Computed values

Task: estimate the ωB97M-V//ωB97X-D3(BJ) result for gaseous Ru(CO)4(NCMe) (name: (acetonitrile)tetracarbonylruthenium).
Answer: ruthenium 4d content of the orbital containing the added electron in the fragmented negative ion 35 %, carbon 2p content of the orbital containing the added electron in the fragmented negative ion 30 %, oxygen 2p content of the orbital containing the added electron in the fragmented negative ion 14 %, carbon 2s content of the orbital containing the added electron in the fragmented negative ion 11 %, excess-electron orbital weight outside the occupied shells of the isolated atoms (dissociated anion) 7 % and RMS radius of the excess-electron orbital in the fragmented anion 1.9 angstrom